First-principles data

Q: What does DD-PBE0 on HSE06 geometries give for the vacancy-fluorine pair (Va_Zn–F_O) in O1 Zn1 (charge +1, spin 1, about Cs symmetry, nucleus: Zn with 4 O at 1.94 to 2.00 Å, 2.0 Å from the atom with the most spin, mean of 2 alike)?
A: The ⁶⁷Zn electric quadrupole coupling e²qQ/h is 16.6 MHz and the site spin magnetisation (Voronoi-cell integration) is 0.006 electrons.

Task: estimate the r²SCAN on HSE06 geometries result for the zinc-nitrogen pair (Zn_Ga–N_O) in monoclinic Ga1 In1 O4 Zn1 in P2/m, #10 (Ga and Zn ordered in rows, charge +1, spin 1/2, on the O site with 2 Ga and 2 Zn at a mean 1.99 Å, about Cs symmetry, nucleus: Zn with 4 O at 1.98 to 2.20 Å and 1 N at 2.20 Å, 2.2 Å from the atom with the most spin, mean of 2 alike) (remark: this charge is never the stable one).
Answer: ⁶⁷Zn electric quadrupole coupling e²qQ/h 20.5 MHz and site spin magnetisation (Voronoi-cell integration) 0.033 electrons